{"formula": "In-Ga-O in the amorphous phase (In:Ga at. ratio 1:2)", "case": "Ga atom (bonded to 5 O and 1 H; to 5 O without the defect; 1.95 Å from the defect) at interstitial H (charge -1; as H on metal; nearest metals Ga at 1.6 Å, Ga at 2.0 Å, Ga at 2.9 Å, Ga at 3.0 Å and In at 3.1 Å)", "xc": "DFT-r2SCAN", "remark": "such values missed their lab check; a learned potential made the glass; usually not the lowest form at this charge", "quadrupole coupling C_Q of ⁷¹Ga [MHz]": -17.9, "field-gradient asymmetry η": 0.20}
{"formula": "amorphous In-Ga oxide (In:Ga = 1:5)", "case": "Ga atom (bonded to 5 O at 1.87 to 2.08 Å), defect-free, quenched sample 8", "xc": "HSE06 on r2SCAN geometries", "remark": "such values missed their lab check; a learned potential made the glass", "quadrupole coupling C_Q of ⁷¹Ga [MHz]": -8.3}
{"formula": "Ga-Zn-O in the amorphous phase (Ga:Zn at. ratio 5:1)", "case": "Ga atom (bonded to 4 O; 3.10 Å from the defect) at an O vacancy holding one H (charge -1; as H on metal; the missing O was bonded to 3 Ga; nearest metals Ga at 1.8 Å, Ga at 1.8 Å, Ga at 1.9 Å, Zn at 3.6 Å and Ga at 3.6 Å)", "xc": "DFT-r2SCAN", "remark": "such values missed their lab check; a learned potential made the glass; metals trap two of the electrons", "quadrupole coupling C_Q of ⁷¹Ga [MHz]": -10.4, "field-gradient asymmetry η": 0.85}
{"formula": "amorphous form of Ga2O3", "case": "Ga atom (bonded to 4 O; 3.32 Å from the defect) at an O vacancy holding one H (charge -1; as H on metal; the missing O was bonded to 3 Ga; nearest metals Ga at 1.9 Å, Ga at 1.9 Å, Ga at 2.0 Å, Ga at 2.6 Å and Ga at 3.2 Å)", "xc": "DFT-r2SCAN", "remark": "such values missed their lab check; a learned potential made the glass; metals trap two of the electrons", "quadrupole coupling C_Q of ⁷¹Ga [MHz]": -26.4, "field-gradient asymmetry η": 0.62}